Simulation summary

According to harmonic phonons in HSE06 (as a correction to r²SCAN's), LiScS₂ (R3̄m) (element: Li) has a per-axis RMS thermal displacement of Li atoms at 0 K from HSE06 of 0.1088 Å and a per-axis RMS thermal displacement of Li atoms at 298 K from HSE06 of 0.167 Å. At the Meep, on r²SCAN+rVV10 with the gap of HSE06 level, VSe2 (P-6m2) shows a wire-grid extinction ratio (ER) at λ = 365 nm of 28.2 dB and a WGP transmission T (λ = 365 nm) of 64 %. At the r²SCAN+rVV10 level, Cu2HgSnTe3S (Cm) shows a shear modulus of 21 GPa and an elastic modulus (E) of 55 GPa. At the PBEsol level, Y3InN2 (P63/mmc) shows an intrinsic (phonon-limited) resistivity along the easy transport direction at 300 K of 18.69 μΩ-cm, a ratio of the largest to the smallest principal resistivity of 15.38, an electron-phonon resistivity at 77 K in the Ziman approximation of 5.04 μΩ-cm, a temperature coefficient of the phonon-limited resistivity at 300 K of 0.366 % per K, a τ_Drude(300 K) of 11.6 fs and a plasma frequency (PBEsol) of 3.95 eV. According to G0W0@r²SCAN (with r²SCAN's spin-orbit coupling added), AgInGeSe₄ (I4̄) has a minimum vertical band gap from one-shot GW with spin-orbit coupling of 1.99 eV and a calculated difference between the direct and fundamental band gaps (G0W0+SOC) of 0.00 eV. At the r²SCAN+U level, TiV2O4 (P-1) shows a calculated EP at the smallest direct gap of 0.02 eV, a calculated optical absorption edge minus bandgap of 0.13 eV, a birefringence at 589 nm of 1.821 and a n(589 nm) of 2.39. According to HSE06, Ca3UO6 (R-3) has a calculated smallest direct gap of 4.16 eV. According to r²SCAN, cobalt pyrovanadate (Co₂V₂O₇) (P2₁/c) has a largest atomic magnetic moment of 2.50 Bohr magnetons, a magnetisation μ0M of 0.00 T and an energy advantage of parallel spin alignment over the best alternative arrangement of -6 meV per magnetic atom.